DFT results

We ran r2SCAN meta-GGA on a (0001) slab of BiIn₅ (#155) (terminated by a half-occupied layer of In, with Bi beneath) and found that its workfunction is 4.1 eV.

We ran r2SCAN meta-GGA on a (110) slab of Zr₅HfN₃ (#65) (terminated by a half-occupied layer of N, with Hf beneath) and found that its workfunction is 3.7 eV.

We ran r2SCAN meta-GGA on a (110) slab of Al₃InSc₄ (#51) (Sc₂Al₂-terminated, with Sc₂InAl beneath) and found that its workfunction is 3.6 eV.

When the (101) surface of Ba4Sc3O10 (I4/mmm) (ending in O over Ba and O) is calculated with r2SCAN meta-GGA, the workfunction is 5.0 eV.